Formula	Symmetry	System	Functional	Remark	Result
TiTa₃Co₈	P4̄m2	-	r2SCAN meta-GGA	-	density of states N(E) averaged over approximately E_F ± 0.4 eV 1.073 states/eV per atom; spin polarization ratio near the Fermi energy 1.47 %; maximum site-projected spin moment 1.509 μB
Cu₄BiP₁₀	R3m	-	r2SCAN meta-GGA	-	density of states N(E) averaged over approximately E_F ± 0.4 eV 0.149 states/eV per atom
Mn₃Fe₂Ge₃	P6₃/mcm	-	rMS-RPBEl	-	density of states N(E) averaged over approximately E_F ± 0.4 eV 0.523 states/eV per atom; spin polarization ratio near the Fermi energy -37.38 %; maximum site-projected spin moment 3.223 μB
Pt₁₂HfIn₇	P3m1	intermediate pair	HSE06 hybrid DFT	-	density of states N(E) averaged over approximately E_F ± 0.4 eV 0.191 states/eV per atom
Zr₆GaBi₂	P6̄2m	neutral point defect V_{Bi}, 27-atom supercell	HSE06 hybrid DFT	-	density of states N(E) averaged over approximately E_F ± 0.4 eV 0.468 states/eV per atom
Ga₂AlN₂P	P6₃mc	-	DFT-LDA	-	density of states N(E) averaged over approximately E_F ± 0.4 eV 0.055 states/eV per atom
Ca₆As₃O₂	Fmmm	-	HSE06 hybrid DFT	-	density of states N(E) averaged over approximately E_F ± 0.4 eV 0.441 states/eV per atom
W₃P	I4̄2m	point defect Se_{P}, doped with 25% selenium	AM05	-	density of states N(E) averaged over approximately E_F ± 0.4 eV 0.621 states/eV per atom
Rh2In5	C2/m	neutral In vacancy (14-fold site), 28-atom cell	HISS	-	density of states N(E) averaged over approximately E_F ± 0.4 eV 0.249 states/eV per atom
BaRh₆Si₄	P6̄m2	point defect Pb_{Si} (9-fold site), 1/12 substitution	HSE06 hybrid DFT	-	density of states N(E) averaged over approximately E_F ± 0.4 eV 0.263 states/eV per atom
Zr5S8	R-3m	neutral S vacancy (3-fold site), 26-atom cell	GFN1-xTB (tight binding)	-	density of states N(E) averaged over approximately E_F ± 0.4 eV 2.195 states/eV per atom
ScTi2Ir9	P4/mmm	Ag substituting for Ir (site 1 of 4), 5.56% Ag	BLYP	-	density of states N(E) averaged over approximately E_F ± 0.4 eV 0.823 states/eV per atom
RuPtAl₄	R3̄m	-	DFT-LDA	-	density of states N(E) averaged over approximately E_F ± 0.4 eV 0.450 states/eV per atom
LaCuCoP₂	I4̄m2	-	r2SCAN meta-GGA	doubtful: it relaxed to a cell whose proportions differ from the given one's by over 8%	density of states N(E) averaged over approximately E_F ± 0.4 eV 0.705 states/eV per atom
Y₄Ni₃Ga	Pmm2	-	WC	-	density of states N(E) averaged over approximately E_F ± 0.4 eV 0.791 states/eV per atom
Cu5Ge	R32	Ga substituting for Ge, 1 in 4	DFT (PBEsol)	-	density of states N(E) averaged over approximately E_F ± 0.4 eV 0.283 states/eV per atom